Calculated properties

* 4H-SiC in P63mc, C on Si's site next to vanadium (V, which isn't a vacancy) on Si's site, 4H polytype, charge +1, Cs symmetry, local vibrational mode: the 3rd highest of 6 found about its light atoms, in a phonon gap: r2SCAN (remark: its lab check passed, but had no case like this; the defect has a further local mode, which wasn't calculated) mode frequency (harmonic) 697 cm^-1, harmonic frequency with ¹³C substituted for ¹²C at the defect C atom 695 cm^-1, harmonic vibrational frequency with carbon-13 substituted for carbon-12 at a neighboring site 1.68 Å from the defect's carbon atom 693 cm^-1
* Si(100)-(2×1):F with one F per dimer atom, etch step (*Si)SnF3 → *SiF + SnF2(g) (SnF2 leaving; once the site has reacted with 2 F2; Sn in place of the reacting Si atom), 1.18 nm² slab model: HSE06-D3(BJ)//r2SCAN+rVV10 (remark: its k-points omit Γ, so the gap may be too wide; may include the relief of strain in an etched pit) computed thin-slab band gap including surface states after the reaction step and removal of any gaseous product 2.03 eV, position of the slab's highest occupied electronic level after the step and loss of any gaseous product (vacuum level set to zero) -7.21 eV, vacuum-referenced energy of the slab's lowest unoccupied state after reaction and desorption of any volatile product -5.18 eV
* H2O* → OH* + H* on Ru(0001) precovered with 2.0 CH2CHCHCH2/nm², lateral cell area: 1.02 nm²: optB88-vdW//rev-vdW-DF2 (remark: the same calculation in rev-vdW-DF2 missed its lab check on clean surfaces' barriers) activation barrier relative to the adsorbed reactant 0.65 eV, E_a of the reverse step, with the products adsorbed apart as the reference 1.16 eV, E_TS(covered) − E_TS(clean), both relative to the gas phase -0.06 eV
* the aqueous cleavage of the Ga-O bond of Ga(OH)2(H2O)-OSn(OH)3 (a cluster model of an oxide of In, Ga, Zn or Sn, such as IGZO or ITO) by HF, 3 further explicit waters, etchant at 1 mol/L, a path on which the metal first binds the new group: ωB97M-V/C-PCM//B3LYP-D4 (remark: this method missed its lab check; includes the metal's uptake of water; the metal may hold too few waters; forms with a further bridge, which can be much lower, were left out) relative Gibbs energy of the pre-reactive complex (25 °C, separated reactants as zero) -79.6 kJ/mol, G_rel of the 1st TS (Ga–F formation with 3-fold H transfer, 25 °C, separated reactants as reference) -62.6 kJ/mol, free energy at 25 °C of the intermediate with the bond unbroken and a new non-aqua ligand on the metal centre, relative to the isolated reactants -103.3 kJ/mol, ΔG of TS2 vs. separated reactants (Ga–O cleavage, 25 °C) -68.6 kJ/mol, relative Gibbs energy of the post-reaction complex (25 °C, separated reactants as zero) -78.2 kJ/mol